Calculated properties

formula	space group	case	experimental value	functional	remark	result
SnSiGe₂	P3m1	V_Sn× (site 3 of 3), supercell of 36 atoms	-	GGA-PBE	doubtful	total magnetic moment per cell 0.410 μ_B; maximum spin magnetic moment on a single atom 0.037 μ_B
CoNiGeSi	P21/m	(001) surface, 5.9 Å film	-	GGA-PBE	-	surface energy σ 1.56 J m-2
TaMoS₂Se₂	P3m1	Bi_Se (next to 3 Mo), 1 out of 8	-	PBE+D3(BJ)	-	electronic density of states near the Fermi level (within about 0.4 eV) 0.515 states/eV per atom
Ge₂TeS	-	2D sheet	-	GGA-PBE	-	mixing energy relative to isostructural GeTe and GeS sheets 21.25 meV per atom
Nb2AlC MAX phase	P63/mmc	-	a = 3.107, c = 13.888 Å (polycrystal, aluminium-poor samples)	GGA-PBEsol	-	a-axis length 3.089 Å; c lattice constant 13.84 Å
TaNbMo₃	R3m	-	-	GGA-PBE	-	K_0 230 GPa
Nb₃Te₄(0001)	P6₃/m	3.6 Å thick film	-	SevenNet-l3i5 (machine-learned potential)	-	surface energy σ 0.37 J m-2
PdNiSi₂(100)	Pmn2₁	5.1 Å thick film	-	GGA-PBE	-	surface energy σ 1.40 J m-2